Task: estimate the ωB97M-V//ωB97X-D3(BJ) result for gaseous Ru(OAc)⁺ (triplet, cation of: (acetato)ruthenium).
Answer: ΔEel(triplet → quintet) 0.38 eV

Q: What does r²SCAN-D4//ωB97X-D3(BJ) give for gaseous Mo(NtBu)Me⁻ (triplet, anion of: (tert-butylimido)(methyl)molybdenum)?
A: The ΔEel(triplet → quintet) is 0.07 eV.

Task: estimate the r²SCAN-D4//ωB97X-D3(BJ) result for gaseous WHF2⁻ (triplet, anion of: difluorohydridotungsten) (remark: a ground state's spin is unsure).
Answer: ΔEel(triplet → quintet) 0.05 eV

Task: estimate the ωB97M-V//ωB97X-D3(BJ) result for gaseous Ru(NMe2)2 (name: bis(dimethylamido)ruthenium).
Answer: ΔEel(triplet → quintet) 0.32 eV

Task: estimate the ωB97M-V//ωB97X-D3(BJ) result for gaseous MoCpBr2⁻ (triplet, anion of: dibromo(cyclopentadienyl)molybdenum).
Answer: ΔEel(triplet → quintet) 0.24 eV

Q: What does ωB97M-V//ωB97X-D3(BJ) give for gaseous RhCl(OH)⁺ (triplet, cation of: chloro(hydroxo)rhodium)?
A: The ΔEel(triplet → quintet) is 0.22 eV.

Q: What does r²SCAN-D4//ωB97X-D3(BJ) give for gaseous RhF2⁺ (triplet, cation of: rhodium difluoride)?
A: The ΔEel(triplet → quintet) is 0.16 eV.

Task: estimate the r²SCAN-D4//ωB97X-D3(BJ) result for gaseous RhOF (name: fluorooxorhodium).
Answer: ΔEel(triplet → quintet) 0.11 eV

Task: estimate the ωB97M-V//ωB97X-D3(BJ) result for gaseous Re(O)H (name: hydridooxorhenium) (remark: a ground state's spin is unsure).
Answer: ΔEel(triplet → quintet) 0.09 eV

Task: estimate the B2GP-PLYP-D3(BJ)//ωB97X-D3(BJ) result for gaseous Ru(O2CH)⁺ (triplet, cation of: (formato)ruthenium).
Answer: ΔEel(triplet → quintet) 0.18 eV

Q: What does B2GP-PLYP-D3(BJ)//ωB97X-D3(BJ) give for gaseous FeCpCl(CO) (name: carbonylchloro(cyclopentadienyl)iron) (remark: a ground state's spin is unsure)?
A: The ΔEel(triplet → quintet) is 0.09 eV.

Q: What does r²SCAN-D4//ωB97X-D3(BJ) give for gaseous Cr(acac)3⁺ (triplet, cation of: tris(acetylacetonato)chromium) (remark: a ground state's spin is unsure)?
A: The ΔEel(triplet → quintet) is 0.39 eV.

Q: What does B2GP-PLYP-D3(BJ)//ωB97X-D3(BJ) give for gaseous CrCl3⁺ (triplet, cation of: chromium trichloride) (remark: spin-contaminated)?
A: The ΔEel(triplet → quintet) is 1.19 eV.

Task: estimate the r²SCAN-D4//ωB97X-D3(BJ) result for gaseous OsCl3⁺ (triplet, cation of: osmium trichloride).
Answer: ΔEel(triplet → quintet) 0.52 eV

Q: What does PBE0-D3(BJ)//ωB97X-D3(BJ) give for gaseous RuF3⁺ (triplet, cation of: ruthenium trifluoride) (remark: a ground state's spin is unsure)?
A: The ΔEel(triplet → quintet) is -0.02 eV.

Q: What does ωB97M-V//ωB97X-D3(BJ) give for gaseous RhOCl (name: chlorooxorhodium)?
A: The ΔEel(triplet → quintet) is 0.51 eV.

Q: What does PBE0-D3(BJ)//ωB97X-D3(BJ) give for gaseous WFCl (name: chlorofluorotungsten) (remark: a ground state's spin is unsure)?
A: The ΔEel(triplet → quintet) is -0.29 eV.

Task: estimate the r²SCAN-D4//ωB97X-D3(BJ) result for gaseous Ta(SH) (name: (sulfanyl)tantalum) (remark: a ground state's spin is unsure).
Answer: ΔEel(triplet → quintet) 0.00 eV

Q: What does PBE0-D3(BJ)//ωB97X-D3(BJ) give for gaseous NbFCl⁻ (triplet, anion of: chlorofluoroniobium) (remark: a ground state's spin is unsure)?
A: The ΔEel(triplet → quintet) is -0.05 eV.

Q: What does r²SCAN-D4//ωB97X-D3(BJ) give for gaseous MoOF⁻ (triplet, anion of: fluorooxomolybdenum)?
A: The ΔEel(triplet → quintet) is 0.12 eV.

Q: What does PBE0-D3(BJ)//ωB97X-D3(BJ) give for gaseous V(OMe)2⁻ (triplet, anion of: dimethoxovanadium)?
A: The ΔEel(triplet → quintet) is 0.26 eV.

Q: What does ωB97M-V//ωB97X-D3(BJ) give for gaseous MoCp(CO)2⁺ (triplet, cation of: dicarbonyl(cyclopentadienyl)molybdenum) (remark: a ground state's spin is unsure)?
A: The ΔEel(triplet → quintet) is 0.45 eV.

Q: What does PBE0-D3(BJ)//ωB97X-D3(BJ) give for gaseous RhCl(NH2)⁺ (triplet, cation of: amidochlororhodium)?
A: The ΔEel(triplet → quintet) is 0.37 eV.

Q: What does r²SCAN-D4//ωB97X-D3(BJ) give for gaseous ReF4⁻ (triplet, anion of: rhenium tetrafluoride) (remark: a ground state's spin is unsure)?
A: The ΔEel(triplet → quintet) is 0.08 eV.